First-principles data

* Cu (Fm-3m, No. 225), antimony impurity atom on the (100) facet, unreconstructed, with the step along [011], on the vicinal (9 -1 1) surface with terraces 11.4 Å wide, one Sb per 7.6 Å of step, with Sb in place of a step-edge Cu atom: PBEsol height h above the ideal (unrelaxed) step edge 0.33 angstrom, lateral offset from the unrelaxed step edge toward the lower terrace 0.06 angstrom, nearest Sb–Cu separation 2.60 angstrom
* amorphous indium gallium oxide with an atomic In:Ga ratio of 1:1, Ga atom (bonded to 4 O; 3.84 Å from the defect) at an O vacancy holding one H (charge +1; as H on metal; the missing O was bonded to 2 In and 1 Ga; nearest metals Ga at 1.7 Å, In at 2.2 Å, In at 2.3 Å, In at 3.6 Å and In at 3.7 Å): r2SCAN (remark: not checked against measurements; a learned potential made the glass; without the cell's charged background, about 0.2 eV higher per unit of positive charge; with the core hole its sign may differ) initial-state ΔBE(Ga 1s) vs. the Ga mean in the defect-free film 0.12 eV, initial-state Ga 1s core-level shift (CLS) from the same atom's binding energy in the pristine structure -0.05 eV
* beta-Si3N4, palladium incorporated on the silicon sublattice (Pd_Si), charge 0, spin 1, about C1 symmetry, nucleus: Si with 4 N at 1.71 to 1.75 Å, 2.89 Å from the atom with the most spin: r²SCAN on HSE06 geometries (remark: the ground state is unsure) atomic spin population (Voronoi partitioning) 0.003 electrons
* alpha-Al2O3 (R-3c), Ni on Al's site, charge -1, spin 1, about C3 symmetry, nucleus: Ni with 6 O at 1.98 to 2.07 Å, part of the defect and with the most spin: r²SCAN on HSE06 geometries (remark: transition-metal guests' couplings missed their lab check; the orbital term is left out, and may be large) axial nickel-61 hyperfine coupling constant b (convention A∥ = a + 2b) 1.85 MHz
* bare Ti(0001), ordered monolayer of the thiol C4H10S (R-SH → RS* + ½ H2, R = butyl), 4.49 molecules per nm², 1 per cell: r²SCAN+rVV10 on rev-vdW-DF2 geometries (remark: not checked against measurements; r2SCAN+rVV10's magnetism here may be an artefact; without spin, though the layer may be magnetic) monolayer formation energy per molecule from the uncoated substrate and the vapor (negative values favorable) -3.23 eV
* CoAl (Pm-3m, No. 221), C atoms dispersed at random in the lattice interstices, 11.8 per 100 lattice sites, begun with parallel moments: LDA on PBEsol geometries (remark: a cell changed shape, which a film might not allow; not fully relaxed) electronic density of states at the Fermi energy, N(EF) 0.71 states/(eV atom)
* amorphous indium zinc oxide with an atomic In:Zn ratio of 1:1, Zn atom (bonded to 4 O; to 5 O without the defect; 3.23 Å from the defect) at an O vacancy with one H 4.2 Å away (charge +1; as H on metal; the missing O was bonded to 3 In and 1 Zn; the metals nearest to the vacant site are In at 2.0 Å, In at 2.3 Å, In at 2.5 Å, Zn at 2.6 Å and Zn at 2.6 Å): r2SCAN (remark: not checked against measurements; a learned potential made the glass; without the cell's charged background, about 0.2 eV higher per unit of positive charge; with the core hole its sign may differ) initial-state ΔBE(Zn 1s) vs. the Zn mean in the defect-free film 0.20 eV, initial-state Zn 1s core-level shift (CLS) from the same atom's binding energy in the pristine structure 0.11 eV
* otherwise clean Si(001)-2×1, strained by +1.5% in its plane, reaction SiH2Cl* → SiH2* + Cl* (decomposition of an adsorbed fragment; the group's Cl moves to a surface Si atom that is three or more bonds from its site, and its Si atom bonds to a surface Si atom that is two bonds from its site) at the two atoms of one dimer (Si-SiH2Cl and Si-Cl), 2.44 nm² cell: HSE06-D3(BJ)//r²SCAN+rVV10 (remark: not checked against measurements; a state with two lone dangling bonds may have a lower, spin-polarized form; the reference surface relaxed to a lower form) ΔE_rxn -0.49 eV
* amorphous Ga-Zn oxide (Ga:Zn = 1:5), O atom (neighbours Zn at 1.92 Å (which has 5 O), Zn at 1.94 Å (4 O), Ga at 1.95 Å (4 O), Zn at 2.02 Å (4 O); 3.64 Å from the defect) at interstitial H (charge -1; as H on metal; nearest metals Zn at 1.6 Å, Ga at 1.7 Å, Ga at 3.1 Å, Zn at 3.2 Å and Zn at 3.4 Å): HSE06 on r²SCAN geometries (remark: such values missed their lab check; a learned potential made the glass; usually not the lowest form at this charge) ¹⁷O QCC (C_Q) 1.76 MHz, EFG tensor asymmetry 0.65
* Ru (P63/mmc, No. 194), freestanding 0.68-nm-thick (11-20)-oriented thin film, 5 atomic layers, with 5 F atoms/nm² adsorbed in an ordered layer on the top face, 300 K, current along [0001], by projection on atomic spheres: r2SCAN (remark: magnetic here, unlike the bulk, perhaps spuriously; functionals differ widely on its moments) ballistic conductance fraction on the F adatoms 0.9 %, G_layer/G_total (ballistic, layer 1 from the top) 19.1 %, G_layer/G_total (ballistic, layer 2 from the top) 16.6 %, G_layer/G_total (ballistic, layer 3 from the top) 19.1 %, G_layer/G_total (ballistic, layer 4 from the top) 19.1 %, G_layer/G_total (ballistic, layer 5 from the top) 25.1 %
* amorphous gallium zinc oxide with an atomic Ga:Zn ratio of 1:2, Zn atom (bonded to 5 O; 3.80 Å from the defect) at interstitial H (charge -1; as a hydroxyl; nearest metals Zn at 2.4 Å, Zn at 2.4 Å, Zn at 2.4 Å, Zn at 2.7 Å and Ga at 2.9 Å): r2SCAN (remark: not checked against measurements; a learned potential made the glass; it may ionize in a larger cell; metals trap two of the electrons, and in HSE06 such forms are almost never as stable as charge +1; includes a lasting rearrangement of the glass; without the cell's charged background, about 0.2 eV higher per unit of positive charge; with the core hole its sign may differ) initial-state ΔBE(Zn 1s) vs. the Zn mean in the defect-free film -0.27 eV, initial-state Zn 1s core-level shift (CLS) from the same atom's binding energy in the pristine structure -0.15 eV
* monoclinic HfO2, strontium–sulfur complex (Sr_Hf–S_O), charge +1, spin 1/2, on the O site with 3 Hf at a mean 2.08 Å, about C1 symmetry, nucleus: O with 1 S at 2.03 Å and 3 Hf at 2.15 to 2.21 Å, 2.03 Å from the atom with the most spin: PBEsol on HSE06 geometries (remark: this charge is never the stable one) ¹⁷O isotropic hyperfine coupling constant -37.4 MHz, axial component of the ¹⁷O hyperfine tensor, (A∥ − A_iso)/2 -30.8 MHz, electric quadrupole interaction constant eQV_zz/h of O-17 -4.09 MHz, atomic spin population (Voronoi partitioning) 0.193 electrons
* bare rutile TiO2(110), ordered monolayer of the amine C10H6F17N (R-NH2 → RNH2*, R = 1H,1H,2H,2H-perfluorodecyl), 2.09 molecules per nm², 2 per cell: rev-vdW-DF2 (remark: sensitive to the slab's thickness) n(gauche) for the tail bonds 0 per cell, ⟨N_bonds⟩ (molecule–surface) 1 per molecule, average N(molecule)–Ti(surface) bond distance 2.27 angstrom
* diamond-cubic Ge (Fd-3m), Pd on Ge's site, net spin 1 μB at charge -1 and 0 μB at charge -2: r2SCAN (remark: the spin is unsure; one charge would lose its carrier to a band; such barriers missed their lab check, and real ones can be far lower) classical thermal barrier for electron capture from the 1D configuration-coordinate model, starting charge state -1 0.11 eV, Marcus electron-capture barrier, q = -1 0.10 eV, Marcus barrier for hole capture in charge state -2 1.12 eV
* Ag-for-Ru substitution in amorphous Ru50Ti50, mean over sites: RPBE on r²SCAN geometries (remark: not checked against measurements; a learned potential made the glass) substitutional formation energy referenced to bulk Ag and bulk Ru 1.11 eV
* ferroelectric o-phase (Pca21) Hf0.5Zr0.5O2 (001) layer between two grounded Ti-terminated TiN (111) contacts, 8 cation planes thick, ordered alloy, rock-salt TiN strained to fit the film, abrupt single-domain model, polarization counted from cubic fluorite, with Sc in place of all the outermost cations and 1/2 O removed for each outermost cation at its top interface, polarized away from the top interface: LDA on r²SCAN+rVV10 geometries (remark: not checked against measurements; the film became distorted at an interface) out-of-plane electric field E_film (negative if opposed to the polarization P) -8.4 MV/cm